Computed values

## PrRh₂Sn₄ in Pnma, no. 62
DFT-r2SCAN results
mean Bader charge on praseodymium atoms: 1.42 e
mean Bader charge on rhodium atoms: -1.04 e
mean Bader charge on tin atoms: 0.17 e

## monoclinic MgScNb$_2$N$_4$ in P2/m
DFT-r2SCAN results
L* (CIELAB colour): 67
a*: 26
CIE 1976 b* coordinate: 12
CIE 1976 a,b chroma: 28

## CaPd2Pt in R-3m
DFT-r2SCAN results
imaginary dielectric function ε$_2$ (interband only) at 3 eV: 9.7
imaginary dielectric function ε$_2$ (interband only) at 5 eV: 5.1

## tetragonal ErMn$_{12}$ in I-4m2
DFT-r2SCAN results
unscreened free-carrier plasma energy ħω_p: 1.25 eV
minimum unscreened plasma energy over polarizations: 0.86 eV
energy of the lowest plasmon mode: 13.38 eV
solar absorptivity of the opaque material: 47 %
visible light transmittance of a 10 nm film: 28 %
width of the hyperbolic region: 0.00 eV

## tetragonal SrRu$_2$Ge$_2$ in I4/mmm
DFT-r2SCAN results
intraband plasma frequency: 2.86 eV
Fermi-surface rms average of v$_F$: 4.16 ×10⁵ m/s
product of resistivity and mean free path: 26.7 ×10⁻¹⁶ Ω m²
minimum unscreened plasma frequency: 2.73 eV
highest plasma frequency ω$_p$ in any direction: 2.92 eV
best-axis ρλ: 25.7 ×10⁻¹⁶ Ω m²

## tetragonal MnPd$_2$Pt$_5$ in I4/mmm
DFT-r2SCAN results
size of the Pd NMR quadrupolar coupling C$_Q$: 2.14 MHz
highest NQR transition frequency for Pd: 0.641 MHz

## monoclinic CuRhSe$_2$ in P2$_1$/m
r²SCAN shifted to the HSE06 gap results
calculated E$_{onset}$ − E$_g$: 0.57 eV
absorption threshold for vertical transitions at α = 10 μm⁻¹: 1.56 eV
optical absorption coefficient for vertical transitions at a wavelength of 589 nm: 38 per μm
ideal PCE at 0.5 μm absorber thickness (direct transitions only): 15.7 %

## monoclinic TaVIr$_2$Si$_2$ in Pm
DFT-r2SCAN results
calculated band gap E$_g$: 0.50 eV